Simulation summary

amorphous In-Ga-Zn oxide (In:Ga:Zn = 1:4:1), hydroxyl's O at interstitial H (charge -1; with two electrons trapped on metals) | HSE06 ΔSCF on r2SCAN geometries (remark: a learned potential made the glass; without the cell's charged background, about 0.2 eV higher per unit of positive charge; some sites may ionize in a larger cell; some sites aren't minima in HSE06; most sites include a lasting rearrangement of the glass; most sites are probably less stable than at charge +1) | mean O 1s core-level binding-energy shift over the 4 sites bonded to 1 In, 1 Ga and 1 Zn (relative to the O mean in the defect-free film) 0.97 eV
Ga-Zn-O in the amorphous phase (Ga:Zn at. ratio 2:1), O atom (bonded to 1 Ga and 3 Zn; to 2 Ga and 3 Zn without the defect; 2.32 Å from the defect) at an O vacancy holding two H (charge +2; as one H on metal and a hydroxyl; the missing O was bonded to 2 Ga and 2 Zn; nearest metals Ga at 1.9 Å, Zn at 1.9 Å, Ga at 2.4 Å, Zn at 2.5 Å and Zn at 3.3 Å) | HSE06 on r2SCAN geometries (remark: such values missed their lab check; a learned potential made the glass) | C_Q (e²qQ/h) of ¹⁷O -3.46 MHz
monoclinic HfO2, Sc_Hf–La_Hf center, q = -1, S = 1/2, approximately C1 symmetry | PBEsol on HSE06 geometries (remark: this charge is never the stable one) | total net spin on hafnium atoms -0.01 electrons | total net spin on lanthanum atoms 0.03 electrons | total net spin on oxygen atoms 0.99 electrons | total net spin on scandium atoms -0.01 electrons
clean GaN(10-10) surface, ordered monolayer of the carboxylic acid C13H10O2 (R-COOH → RCOO* + H*, R = biphenyl-4-yl, H* on a surface anion), grafting density 2.43 molecules/nm², 2 per simulation cell | rev-vdW-DF2 (remark: this kind of calculation missed its lab check; such tilts were far too large) | average angle between the molecular tails and the surface normal 61 deg
reaction Cu(hfac)(vtms)* → Cu(vtms)* + hfac* on Al-terminated θ-CuAl2(001) precovered with 1.6 hfac per nm², 1.83 nm² cell, hfac: hexafluoroacetylacetonate, vtms: vinyltrimethylsilane, SiC5H12 | harmonic transition-state theory on RPBE//rev-vdW-DF2 (remark: the layer rearranges into a higher form than its reference, and a lower one may exist; may be too fast, as any rise to the separated fragments isn't counted) | log10 of the reactive sticking coefficient at 300 °C, neglecting site blocking by the layer -19.0
the reaction Rh(acac)(cod)* + H* → Rh(cod)* + Hacac* on Rh(100), Hacac: acetylacetone (enol), acac: acetylacetonate, cod: 1,5-cyclooctadiene | rev-vdW-DF2 (remark: this method puts whole depositions too far uphill) | energy of reaction with all species adsorbed separately -0.32 eV
reaction Mo(CH2CHCH2)Cp(CO)2* → Mo(CH2CHCH2)Cp(CO)* + CO* on Mo(321) | harmonic transition-state theory on r2SCAN+rVV10//rev-vdW-DF2 (remark: the same calculation in rev-vdW-DF2 missed its lab check on barriers; an adsorbate's ring lies on the surface, and has nearly left its metal) | log10 of the rate constant of the forward reaction in s⁻¹ at 200 °C 8.2 | log10 of the rate constant of the forward reaction in s⁻¹ at 300 °C 9.1 | log10 of the rate constant of the forward reaction in s⁻¹ at 400 °C 9.8 | log10 of the reverse rate constant in s⁻¹ at 300 °C, per site at unit coverages -0.3
amorphous Ta2O5, reaction Ta-O + HBr → Ta-Br + H-O of one molecule with one Ta-O bond, mean over 3 typical bonds | r2SCAN+rVV10 (remark: this method missed its lab check on reaction energies; a learned potential made the glass; the search is unsure in glasses with a metal; many such bonds gave no path; at some sites the attacked bond doesn't fully break; at some sites the search may have missed a lower form; at some sites it includes a lasting rearrangement of the glass) | energy change on reaction, starting from the free gas and the gas-free glass (negative when favoured) 1.67 eV
extra H atom at an interstitial site near the amorphous La2O3/amorphous SiO2 interface, charge-dependent bonding (+1: 1 La + 1 O, -1: 3 La), 3.0 Å within a-La2O3 from interface 2 | r²SCAN (remark: one site in one model; the H stays a proton, with its electrons on the stack's own atoms; not converged with the cell's size; its depth differs with its charge; the same calculation in HSE06 missed its lab check) | effective correlation energy U (negative for negative-U behavior), charge state 0 -3.45 eV
In-Ga-O in the amorphous phase (In:Ga at. ratio 2:1), O atom (of those within 4 Å) whose 1s level changes most at an O vacancy (charge +2) | r²SCAN (remark: such values missed their lab check; a learned potential made the glass; some sites aren't minima in HSE06; some sites include a lasting rearrangement of the glass) | average absolute ¹⁷O quadrupole coupling constant C_Q for 35 sites 4.20 MHz | ¹⁷O C_Q magnitude (min of 35 sites) 1.67 MHz | ¹⁷O C_Q magnitude (max of 35 sites) 6.20 MHz | 1σ spread in the magnitude of C_Q(¹⁷O) across 35 sites 1.36 MHz | 11-site mean of the magnitude of C_Q = eQV_zz/h for O-17 bound to 2 In and 1 Ga 4.83 MHz | 7-site mean of the magnitude of C_Q = eQV_zz/h for O-17 bound to 2 In and 2 Ga 2.81 MHz
bare rutile GeO2(110) slab, etch step NF3(g) → F (on 1 Ge) + NF2 (on 1 O) (NF3 breaking its N-F bond), 1.07 nm² slab model | rev-vdW-DF2//r2SCAN+rVV10 (remark: not checked against measurements; sensitive to the slab's thickness) | activation barrier relative to the adsorbed reactants 0.25 eV | TS energy relative to isolated reactants -0.04 eV | energy barrier for the reverse reaction 1.50 eV | overall activation energy (maximum energy increase from any state to any subsequent state) 0.25 eV
(0001) surface of ruthenium with every fcc hollow occupied by one hydrogen atom, C atom (bonded to 2 H and C, and to 2 Ru of the surface) of intact adsorbed C2H2, adsorbed at a surface density of 0.99 × 10¹⁴ per cm² | RPBE ΔSCF on r2SCAN+rVV10 geometries (remark: not checked against measurements; at best metastable, as a reacted form is lower; a bond of the surface opens) | C 1s CLS (ref. C bonded to H and C in gaseous C2H2, work function of the adsorbate-free surface added) -2.49 eV